Simulation summary

Q: What does r2SCAN+D3(BJ) give for TaNbS4 in P-3m1 (+2% biaxial strain in the (0001) plane)?
A: The DOS within ~0.4 eV of E$_{F}$ is 0.681 states/eV per atom, the strain energy per atom is 12.93 meV per atom and the average in-plane normal stress (+ tensile, − compressive) is 5.010 GPa.

Task: estimate the DFT-LDA result for VF$_{3}$ in Pm-3m (spins 90° spiral).
Answer: DOS within ~0.4 eV of E$_{F}$ 0.630 states/eV per atom, highest spin moment of any atom 1.427 Bohr magnetons and ΔE vs. the state converged from a ferromagnetic initial guess -3.671 meV per V atom